Computed values

When NdCuSi (P6_3/mmc, hexagonal) is calculated with r2SCAN, the density of states at the Fermi level is 0.43 per eV per atom. We ran r²SCAN+rVV10 on (NH4)2(N2H6)(SO4)2 (P-1, triclinic) and found that its stiffness matrix element C24 is 10.5 GPa, its stiffness matrix element C25 is 0.8 GPa, its stiffness matrix element C26 is 5.7 GPa, its stiffness matrix element C34 is 0.9 GPa, its stiffness matrix element C35 is 3.4 GPa and its stiffness matrix element C36 is -0.5 GPa. When PbZrO3 (R-3, rhombohedral) is calculated with r²SCAN+rVV10, the shortest Zr–O distance is 2.08 Å and the shortest Pb–O distance is 2.30 Å. When the 193Ir Mössbauer effect in Mg2Ir12Si7 (P-6, hexagonal) is calculated with r2SCAN, the average isomer shift relative to Ir metal is -0.43 mm/s.